Calculated properties

- ScLi₂SbS₄ in C2/m, monoclinic: LDA hole mass (harmonic mean over directions) 0.564 m_e
- ordered In₀.₂Al₀.₈P₀.₅Sb₀.₅ in Cm, monoclinic: PBE+D3 hole mass (harmonic mean over directions) 0.320 m_e
- SnHfO₄ in Cmmm, orthorhombic, under biaxial strain of +0.8% in the (100) plane: PBE hole mass (harmonic mean over directions) 1.759 m_e, energy relative to the unstrained cell 2.240 meV/atom, mean in-plane stress, positive in tension 3.821 GPa
- Al3As2Sb in P3m1: r²SCAN+D3(BJ) hole mass (harmonic mean over directions) 0.303 m_e
- PdPtS₄, sheet, both in-plane lattice constants changed by -1.5%: PBE (remark: doubtful) hole mass (harmonic mean over directions) 2.410 m_e
- TiHf₂O₆ in P3̄m1, trigonal, keeping the Hf₂ZrO₆ lattice: r2SCAN hole mass (harmonic mean over directions) 0.703 m_e
- elpasolite BiNaCs₂F₆: WC hole mass (harmonic mean over directions) 5.781 m_e
- Cu2PbO2 in C2/c, +6.75% shear strain between [100] and [010]: LDA (remark: doubtful) hole mass (harmonic mean over directions) 0.828 m_e
- HfSiC₂ in P3m1, trigonal, uniaxial strain ∥ [0001]: -2%: r2SCAN hole mass (harmonic mean over directions) 2.518 m_e, energy relative to the unstrained cell 2.921 meV/atom, uniaxial stress, positive in tension -3.360 GPa
- SnCs₂BrI₅ in I4mm, tetragonal: r²SCAN+D3(BJ)-ATM (remark: doubtful) hole mass (harmonic mean over directions) 0.841 m_e
- SnInLiO₄ in Pmc2₁, orthorhombic: PBEsol (remark: doubtful) hole mass (harmonic mean over directions) 2.501 m_e
- CsGeI₂Br in Pmmm, orthorhombic, uniaxial strain ∥ [100]: -1%: PBE hole mass (harmonic mean over directions) 0.359 m_e, energy relative to the unstrained cell 0.353 meV/atom, uniaxial stress, positive in tension -0.253 GPa
- Ta₂LuYO₈ in P2, monoclinic, under biaxial strain of -2.4% in the (010) plane: PBEsol hole mass (harmonic mean over directions) 2.004 m_e, energy relative to the unstrained cell 16.56 meV/atom, mean in-plane stress, positive in tension -9.194 GPa
- GeTi3O8 in P312: PBEsol (remark: doubtful) hole mass (harmonic mean over directions) 1.720 m_e
- SnZrSr₂O₆ in Amm2, orthorhombic: PBE (remark: doubtful) hole mass (harmonic mean over directions) 1.405 m_e
- Ta₂Y₂PbO₉ in I4/mmm, tetragonal, pressurized to 4 GPa: PBEsol hole mass (harmonic mean over directions) 0.884 m_e